Calculated properties

* amorphous InGaZnO4, Zn atom (bonded to 4 O; 2.71 Å from the defect) at interstitial H (charge -1; as a hydroxyl; nearest metals Ga at 2.3 Å, Ga at 2.4 Å, Ga at 2.7 Å, Zn at 2.7 Å and Zn at 2.7 Å): HSE06 on r2SCAN geometries (remark: such values missed their lab check; a learned potential made the glass; the structure isn't a minimum in HSE06; it may ionize in a larger cell; metals trap two of the electrons, and in HSE06 such forms are almost never as stable as charge +1; includes a lasting rearrangement of the glass) C_Q(⁶⁷Zn) 27.8 MHz